DFT results

SbS2 (space group C2/m), sheet, 2 layers by LDA → ionization energy 4.91 eV
Gadox (Gd2O2S), (10-11) slab, film thickness 11.8 Å by PBEsol → ionization energy 2.12 eV
NbSe2Cl2 (space group No. 2), free-standing 2D crystal, 2L by r2SCAN+D3(BJ) → ionization energy 5.44 eV
MgHg2Zn2Se5 (space group I-4m2), (100) surface, 6.2 Å film by r2SCAN+D4 → ionization energy 5.60 eV
ordered PbSn2S1.5Se1.5 (space group No. 10), (110) slab, film thickness 10.8 Å by HSEsol → ionization energy 4.92 eV
LaH2Cl, free-standing 2D crystal by HSE12s → ionization energy 6.71 eV
NiAsO4 (space group No. 109), (110) slab, film thickness 13.2 Å by HSE06 → ionization energy 8.61 eV
Hg2Zn3S4Se (space group Cm), (010) surface, 5.9 Å film by HSE06 → ionization energy 6.39 eV
Sn2PtS6 (space group No. 12), free-standing 2D crystal, 2L by rev-vdW-DF2 → ionization energy 6.46 eV
RhPoAt (space group No. 12), free-standing 2D crystal, 1 monolayer by rVV10 → ionization energy 4.83 eV
SnPtO4 (space group No. 12), free-standing 2D crystal, 2L by HSE06+D3 → ionization energy 8.66 eV
B4PAs2Sb (space group No. 8), (010) slab, film thickness 6.8 Å by PBEsol+D3(BJ) → ionization energy 5.29 eV
LiTlCl4 (space group No. 12), free-standing 2D crystal, 3L by optB86b-vdW → ionization energy 8.16 eV
Y2Sc4Sn3O2 (space group I4/mmm), (101) surface, 8.5 Å film by r2SCAN → ionization energy 2.92 eV
BaGaAlTe4 (space group P4/nbm), (100) surface, 12.6 Å film by r2SCAN+D4 → ionization energy 5.64 eV
ordered Mg0.2Cd0.8O (space group No. 82), (100) slab, film thickness 15.7 Å by HSE06 → ionization energy 6.33 eV